Ti6Al2As (No. 189); HSE; DOS near EF (about ±0.2 eV) 0.501 states/eV per atom
V5Ni (No. 65), at 1.5 GPa; GGA-PBEsol; softest optical mode frequency at q = 0 (negative if unstable) 146.6 cm^-1
ZrGe2S2Se4 (No. 5); rVV10; theoretical density 4.760 g/cm3; mean distance to the closest neighbouring atom 2.565 Å; lattice constant a 6.499 Å; cell length b 11.28 Å; lattice constant c 5.877 Å; angle β between the conventional lattice vectors a and c 93.02 degrees
InGa2N3 (No. 44); r²SCAN; calculated band gap 1.06 eV
Zr2AgAl (P4/mmm); HSE; calculated band gap 0.00 eV
LiScAlBiO6 (No. 146); HSE (remark: doubtful: it includes the strain energy of another functional's geometry); mixing energy relative to LiSc2BiO6 and LiAl2BiO6 in the R3 structure 26.16 meV/atom
Fe6SnGe (No. 123), on the lattice of Fe6GaGe; MACE-MPA-0 (machine-learned potential); softest optical mode frequency at q = 0 (negative if unstable) 126.9 cm^-1
TaTi2Fe3Co3Si3 (No. 44); TM; DOS near EF (about ±0.4 eV) 0.423 states/eV per atom; spin polarization near EF 93.87 %; largest atomic spin magnetic moment 0.821 μB
Li2AuCl (No. 225); GGA-PBEsol (remark: doubtful: the cell is unstable against strain in DFT); elastic modulus C11 91.37 GPa; elastic modulus C12 6.60 GPa; elastic modulus C44 -6.66 GPa
Al2VAsO8 (No. 216); AM05; ΔEf -1.97 eV atom⁻¹
Mg4Ag3Ga (No. 123); rVV10; DOS near EF (about ±0.2 eV) 0.271 states/eV per atom
Pb2In2STe4 (No. 160), on the lattice of Pb2Bi2STe4; rVV10; DOS near EF (about ±0.2 eV) 0.321 states/eV per atom